DFT results

RuH$_{2}$ adsorbed on the Ru(0001) surface / rev-vdW-DF2 / minimum Ru-Ru bond length between adsorbate and surface 2.33 Å / shortest interfacial H–Ru bond, adsorbate H to surface Ru 1.83 Å / longest ruthenium-hydrogen bond length in the adsorbate 1.88 Å